Computed values

BaLa$_{2}$Fe$_{2}$O$_{7}$ [P4$_{2}$/mnm, tetragonal]; r²SCAN+U; net magnetization 0.00 μ_B/atom
LiCuMgSiO$_{4}$ [Pc, monoclinic]; r²SCAN; net magnetization 0.00 μ_B/atom